DFT results

initially bare TiN(100), then modified (N replaced by 2 O: 11.2 per nm²), recoil ejection of TiO from the surface, kick along the outward normal to the group TiO as a whole with ligands that it shared with its neighbours, which has 4 Ti-O and 2 O-Ti bonds to the surface and whose Ti lies 0.44 Å below the highest atom, 0.71 nm² cell at 0 K, one trajectory after a recoil of 11.08 eV
functional: r2SCAN molecular dynamics
upward displacement of the TiO after 9.19 fs: 0.52 Å
upward displacement of the TiO after 19.46 fs: 1.05 Å
upward displacement of the TiO after 30.88 fs: 1.56 Å
upward displacement of the TiO after 44.63 fs: 2.07 Å
upward displacement of the TiO after 61.09 fs: 2.55 Å
upward displacement of the TiO after 83.55 fs: 3.05 Å